1. AlN (wurtzite), Mg content 25% and W content 8.33% of cation sites, 0 GPa, one Al<sub>32</sub>Mg<sub>12</sub>W<sub>4</sub>N<sub>48</sub> quasirandom supercell, spatially uniform +P to −P switching through P6_3/mmc: GGA-PBEsol (remark: not checked against measurements; an electronic state is unsure; a structure has almost no gap, so the k-mesh may be too coarse) polarization switching barrier 84.1 meV per formula unit, total energy change on polarization reversal with the dopant configuration frozen 22.2 meV per formula unit
2. Hf<sub>0.5</sub>Zr<sub>0.5</sub>O<sub>2</sub> (orthorhombic, Pca21, polar) with 1.56% of the anions replaced by N and 1.56% by F, 0 GPa, one Hf<sub>16</sub>Zr<sub>16</sub>O<sub>62</sub>NF quasirandom supercell, spatially uniform +P to −P switching, tetragonal pathway: LDA (remark: not checked against measurements) polarization switching barrier 57.0 meV per formula unit, total energy change on polarization reversal with the dopant configuration frozen 2.3 meV per formula unit, half of the polarisation reversal 2P_s along the c-axis 54.9 μC cm⁻²
3. HfO<sub>2</sub>:(Al,Ta) in the polar Pca2₁ phase, on 6.25% and 6.25% of cation sites respectively, (001) film, biaxial strain ε = -2%, one Hf<sub>28</sub>Al<sub>2</sub>Ta<sub>2</sub>O<sub>64</sub> quasirandom cell, lowest-lying unconstrained +P to −P path found, 32 f.u.: r2SCAN+rVV10 (remark: not checked against measurements; the path passes a structure below both polar states) polarization switching barrier 37.0 meV per formula unit
4. Hf<sub>0.5</sub>Zr<sub>0.5</sub>O<sub>2</sub>:(La,Ta) in the polar Pca2₁ phase, on 6.25% and 6.25% of cation sites respectively, (001) epitaxial film, biaxial strain of 0%, alloy modelled by one Hf<sub>14</sub>Zr<sub>14</sub>La<sub>2</sub>Ta<sub>2</sub>O<sub>64</sub> SQS, spatially uniform switching where the spacer layers turn polar and the polar layers turn into spacers: GGA-PBEsol (remark: not checked against measurements) polarization switching barrier 40.8 meV per formula unit, total energy change on polarization reversal with the dopant configuration frozen -4.2 meV per formula unit, half of the polarisation reversal 2P_s along the c-axis 51.8 μC cm⁻²